[PET-OMat-S (machine-learned potential)] TiNbCN [P4/mmm], neutral antisite Ti on the Nb sublattice (TiNb), 32-atom supercell, referenced to the pure elements: defect formation enthalpy ΔHf = -1.22 eV
[GGA-PBEsol] gamma-Ge3N4 [Fd-3m]: cell length a = 8.248 angstrom [experiment: a = 8.213 Å (γ, spinel)]
[GGA-PBEsol] InAlPSb [P-4m2], neutral P vacancy (next to 4 Al), 32-atom cell: average outward relaxation of the first-neighbor shell around the defect = -0.275 angstrom, max. displacement of host atoms = 0.533 angstrom
[HSE06@PBE] zinc-blende SiGe [F-43m], (110) surface, 6.0 Å film, hydrogen-capped: ionization energy = 5.10 eV
[GGA-PBE] WC-type MoP, (11-20) slab, d_slab = 8.1 Å: E_vac − EF = 4.56 eV
[GGA-PBE] WMo3S6Se2 [P3m1]: calculated largest energy gap near the Fermi level = 0.375 eV, calculated energy separation between the highest filled and lowest empty states = 0.375 eV
[DFT-LDA] NbPBr [P-6m2], neutral Nb monovacancy (VNb) (next to 6 Br), referenced to the elemental phases, 24 atoms per supercell, biaxial ε∥ = -0.75% in (0001) (remark: doubtful: it includes the strain energy of another functional's geometry): defect formation enthalpy ΔHf = 0.83 eV
[MACE-MPA-0 (machine-learned potential)] tetragonal Pb3O4, neutral O monovacancy (VO) (site 1 of 2), 28-atom supercell, O-rich conditions: defect formation enthalpy ΔHf = 2.05 eV
[GGA-PBEsol] WSiC2 [R3m], neutral Si monovacancy (VSi), 28-atom supercell, referenced to the pure elements: defect formation enthalpy ΔHf = 3.98 eV
[GGA-PBEsol] Cu3Au-type PdCu3: mean density of states in a window of roughly ±0.4 eV centred on EF = 0.381 states/eV per atom
[GFN1-xTB (tight binding)] Ga2AlAs3 [Pm]: transverse sound velocity vt of the polycrystalline aggregate = 2.388 km/s, θD^el = 278.6 K
[PET-OMAD-S (machine-learned potential)] rock-salt LuS [Fm-3m], (001) slab, d_slab = 8.0 Å: surface energy γ = 0.29 J m-2
[r2SCANh] GeSi5 [P-3m1], Ge-site P (PGe), on 1 of 8 sublattice sites (remark: doubtful): net spin magnetization integrated over the cell = 0.500 μ_B, largest local magnetic moment (spin contribution) = 0.013 μ_B
[GGA-PBEsol] RuAg2 [Fm-3m], (111) slab, d_slab = 7.2 Å: net magnetic moment μ = 0.67 μ_B/atom
[r²SCAN] Fe3CoB4 [Amm2], neutral C interstitial (C(i)), 24-atom supercell, referenced to the pure elements (remark: doubtful: it includes the strain energy of another functional's geometry): defect formation enthalpy ΔHf = 3.93 eV
[GGA-PBEsol] AlB2N3 [I-4m2], (100) surface, 6.8 Å film: surface energy γ = 2.29 J m-2